DFT results

crystal  symmetry  case  functional  average nearest-neighbor distance [Å]  film thickness measured between the outermost atomic centers [Å]  shortest interatomic distance [Å]
In2 Sb4 Sn1 Zn1(100) surface  I-42m  t<sub>film</sub> = 12.8 Å  r2SCAN  2.744  13.11  2.666
As1 Cs1 Pb1(010) surface  R3m  t<sub>film</sub> = 6.5 Å  HSE06  2.968  5.742  2.681